Computed values

| formula | symmetry | system | method | remark | result |
|---|---|---|---|---|---|
| CdPbAsP | Cc | (010) surface, 12.9 Å film | PBEsol | - | electron affinity 4.67 eV |
| tantalum vanadium silicide TaV2Si6 | C222, No. 21 | - | HSE06 | - | density of states within about 0.2 eV of the Fermi level 0.332 states/eV per atom |
| titanium molybdenum carbide TiMoC | R3m, No. 160 | (11-20) face, film 9.1 angstroms in thickness | HISS | - | calculated band gap 0.00 eV |
| Ru3CoAl4 intermetallic | - | (100) thin film, slab thickness ca. 8 Å, Miller indices {110} in the underlying cubic lattice, Si substitution at the outermost Al positions | HSE06 | - | calculated band gap 0.00 eV |
| Tl2MnCl2Br4 | I4/mmm, No. 139 | neutral chlorine on the manganese site, pure-element reservoirs, 36-atom supercell | r²SCAN | doubtful: the cell's symmetry or starting geometry may have kept it from a lower structure | formation energy 7.23 eV |
| La4CoBi2 intermetallic | I4/mmm, No. 139 | (100) face, film 9.9 angstroms in thickness | HISS | doubtful: it includes the strain energy of another functional's geometry | surface energy 0.73 J/m2 |
| CoMg4 intermetallic | Pm-3m, No. 221 | - | PBEsol | - | highest zone-centre vibration of the computed cell 394.9 cm⁻¹; Poisson's ratio (Hill average) 0.356 |
| neodymium telluride NdTe | - | (001) thin film, roughly 10 Å in thickness, outermost Nd sites occupied by Mn | PBEsol+SOC | doubtful | density of states within about 0.2 eV of the Fermi level 1.881 states/eV per atom |
| PtZn3 intermetallic | - | (100) thin film, roughly 8 Å in thickness, outermost Pt sites occupied by Co | HSE06 | - | calculated band gap 0.00 eV |
| Ca2Pd3Ga | R-3m | - | HISS | - | density of states within about 0.4 eV of the Fermi level 0.315 states/eV per atom |
| La3PdPtGe4 | Cm | - | MS2 | - | density of states within about 0.4 eV of the Fermi level 0.549 states/eV per atom |
| manganese tantalum sulfide MnTa2S6 | C2/m, No. 12 | - | SOGGA | - | density of states within about 0.2 eV of the Fermi level 0.295 states/eV per atom; spin polarisation near the Fermi level -64.63 %; largest spin moment on one atom 1.563 μB |
| Sr2Rh4ZnGa3 intermetallic | C222, No. 21 | thallium on the gallium site (4-fold site), 1 out of 9 | vdW-DF2 | doubtful: it includes the strain energy of another functional's geometry | substitution energy 1.34 eV |
| Nb3WCN3 | P3m1, No. 156 | (11-20) face, film 5.9 angstroms in thickness | HSE06 | - | density of states within about 0.2 eV of the Fermi level 0.446 states/eV per atom |
| FeNiZn2 intermetallic | P4/mmm, No. 123 | (110) face, film 3.7 angstroms in thickness | r2SCAN+rVV10 | - | density of states within about 0.2 eV of the Fermi level 0.614 states/eV per atom; largest spin moment on one atom 2.858 μB |
| Ta2MoGe2Si4 | C2, No. 5 | (001) face, film 6.6 angstroms in thickness | PBEsol | - | work function 4.17 eV |
| NbMo4 intermetallic | I4/m, No. 87 | - | rev-vdW-DF2 | - | density of states within about 0.2 eV of the Fermi level 0.540 states/eV per atom |
| UAl3 intermetallic | Pm-3m, No. 221 | indium on the aluminum site, 1 out of 24 | r²SCAN | not the ground state | density of states within about 0.4 eV of the Fermi level 0.725 states/eV per atom; spin polarisation near the Fermi level 42.06 %; net spin moment of the cell 21.16 μB; largest spin moment on one atom 2.294 μB |
| Ni5Al | P-62m | (10-10) surface, 7.4 Å film | r2SCAN+rVV10 | - | magnetic moment 0.47 μB/atom |
| MgHf4N5 | I4/m | neutral H interstitial, 30-atom cell, from the pure elements | revTPSS | doubtful: it includes the strain energy of another functional's geometry | formation energy 1.56 eV |
| chromium iron antimonide CrFe3Sb4 | P-3m1, No. 164 | (10-10) face, film 10.2 angstroms in thickness | HSEsol | - | magnetic moment 1.38 μB/atom |
| BaCaCd intermetallic | P21/m, No. 11 | - | HSE06 | - | calculated band gap 0.00 eV |
| V2Ru | Cmcm | (001) surface, 6.3 Å film | MACE-MPA-0 (machine-learned potential) | - | surface energy 2.46 J/m2 |
| scandium molybdenum oxide Sc2MoO6 | P42/mnm, No. 136 | (001) face, film 4.6 angstroms in thickness | r²SCAN | - | ionization potential 4.65 eV |
| ZnAlPS | R3m | - | PBEsol | - | electron effective mass 0.20 m_e |
| Rh2Au3Zn4 intermetallic | P-3m1, No. 164 | - | r²SCAN | - | lattice constant a 4.296 Å; lattice constant c 8.305 Å; density 13.24 g/cm³; mean distance to the nearest neighbour 2.605 Å; shortest distance between two atoms 2.592 Å |
| Sc3Ru2Cu intermetallic | P4/mmm, No. 123 | - | TASK | - | density of states within about 0.4 eV of the Fermi level 0.488 states/eV per atom |
| Sr2Pd2In3 | C2/m | - | PET-MAD-S 1.6 (machine-learned potential) | - | formation energy -0.69 eV/atom |
| Ti5WMn4 intermetallic | P4/mmm, No. 123 | (110) face, film 4.2 angstroms in thickness | PBEsol+DMFT | - | calculated band gap 0.00 eV |
| MgSc2Pd4Sn intermetallic | R-3m, No. 166 | (11-20) face, film 9.1 angstroms in thickness | PBEsol | - | surface energy 1.30 J/m2 |
| PdSiGe2P2 | P1, No. 1 | - | r²SCAN | - | calculated band gap 0.00 eV |
| Sr3Zn2Sn4 intermetallic | C2/m, No. 12 | antimony on the tin site (3-fold site), 1 out of 12 | r²SCAN | - | substitution energy -0.22 eV |